Calculated properties

r2SCAN run on trigonal TaNb₅S₆ (#162), +3% biaxial strain in the (0001) plane, other dimensions held finished: average DOS within approximately ±0.4 eV of the Fermi level = 0.636 states/eV per atom, E_strain = 32.42 meV per atom, mean biaxial stress (tension positive) = 10.52 GPa
sX-LDA run on monoclinic Sr₆Ag₃AlSn₂ (#5) finished: average DOS within approximately ±0.4 eV of the Fermi level = 0.647 states/eV per atom
r2SCAN run on tetragonal MgSc₂CSn (#123) finished: average DOS within approximately ±0.4 eV of the Fermi level = 0.151 states/eV per atom
HSE06 run on AlB2-type yttrium diboride (#191) finished: average DOS within approximately ±0.4 eV of the Fermi level = 0.242 states/eV per atom
PBEsol run on tetragonal Ni₇PdSi₄ (#121) finished: average DOS within approximately ±0.4 eV of the Fermi level = 0.471 states/eV per atom, G_H = 56.09 GPa, Hill-averaged Young's modulus = 152.9 GPa, elastic stiffness coefficient c11 = 280.4 GPa, elastic stiffness coefficient c12 = 110.4 GPa, elastic stiffness coefficient c13 = 168.3 GPa
optB86b-vdW run on NbWIrO9 (P3m1) finished: average DOS within approximately ±0.4 eV of the Fermi level = 0.357 states/eV per atom
LDA run on Mg3Y6Al2In (Immm), +4.5% shear strain between [010] and [001] finished: average DOS within approximately ±0.4 eV of the Fermi level = 0.671 states/eV per atom
AM05 run on rhombohedral Ag₅Sn (#155) finished: average DOS within approximately ±0.4 eV of the Fermi level = 0.268 states/eV per atom
AM05 run on Ti2Ge2O7 (C2/m), on the lattice of Ti2Si2O7 finished: average DOS within approximately ±0.4 eV of the Fermi level = 0.479 states/eV per atom, spin polarization near the Fermi level = 83.16 %, max. atomic spin moment m_s = 0.861 Bohr magnetons
HSE06 run on tetragonal MgAgF₄ (#140) finished: average DOS within approximately ±0.4 eV of the Fermi level = 0.386 states/eV per atom
vdW-DF2 run on VAu5 (P2/m), +1.5% biaxial strain in the (001) plane, other dimensions held finished: average DOS within approximately ±0.4 eV of the Fermi level = 0.663 states/eV per atom, max. atomic spin moment m_s = 2.357 Bohr magnetons
r2SCAN run on tetragonal Rh₅Pt (#123) finished: average DOS within approximately ±0.4 eV of the Fermi level = 1.393 states/eV per atom
rMS-RPBEl run on tetragonal HfNbNi (#129) finished: average DOS within approximately ±0.4 eV of the Fermi level = 0.820 states/eV per atom
rVV10 run on trigonal SnMo₃S₂Se₆ (#156) finished: average DOS within approximately ±0.4 eV of the Fermi level = 0.209 states/eV per atom
LDA run on orthorhombic CuAl (#51) finished: average DOS within approximately ±0.4 eV of the Fermi level = 0.213 states/eV per atom, ω_max(Γ) of the simulation cell = 335.9 cm^-1
LDA run on trigonal Mg₃LaAl₈ (#156) finished: average DOS within approximately ±0.4 eV of the Fermi level = 0.427 states/eV per atom
r2SCAN+rVV10 run on Zr5TiN6 (P-3m1) finished: average DOS within approximately ±0.4 eV of the Fermi level = 0.345 states/eV per atom
PBEsol run on orthorhombic NbW (#74) finished: average DOS within approximately ±0.4 eV of the Fermi level = 0.692 states/eV per atom
TM run on Y4HfZrN6 (C2/m) finished: average DOS within approximately ±0.4 eV of the Fermi level = 0.192 states/eV per atom
PBEsol run on rhombohedral SrPd₄O₈ (#166) finished: average DOS within approximately ±0.4 eV of the Fermi level = 0.798 states/eV per atom
LDA run on monoclinic LaBi₂Sb (#12) finished: average DOS within approximately ±0.4 eV of the Fermi level = 0.544 states/eV per atom
BLYP run on orthorhombic CaIr₂Ge₂ (#69) finished: average DOS within approximately ±0.4 eV of the Fermi level = 0.324 states/eV per atom
HSE12s run on monoclinic Nb₅W (#12) finished: average DOS within approximately ±0.4 eV of the Fermi level = 1.055 states/eV per atom
BEEF-vdW run on V2Se (P4/nmm) finished: average DOS within approximately ±0.4 eV of the Fermi level = 0.841 states/eV per atom